HSE12s+SOC predicts that the (001) surface of Y2SnTe4 [C2/m] (6.8 Å film) (remark: doubtful: it includes the strain energy of another functional's geometry) has a surface energy per unit area of 0.97 J m-2.

r2SCAN predicts that a neutral O vacancy (next to 2 Bi and 1 In) in InBiO4 [P2/c] (24-atom cell, from the pure elements) has an E_f of 1.94 eV.